Simulation summary

With r2SCAN+rVV10, we obtain for the etch step (*O)SiF3 + CF2(g) → SiF3-CF2-*O (CF2 inserting into the Si-O back bond; once the site has reacted with 2 HF) on (101) surface of α-cristobalite SiO<sub>2</sub> with 4.9 fluorine atoms per square nanometer (cell area 1.63 nm²) (remark: charges from the smooth valence density) a summed Bader partial charge of the atoms supplied by the gas (transition state) of -0.11 e and a combined Bader charge of the atoms originally in the gas phase, with the products still adsorbed of -0.11 e.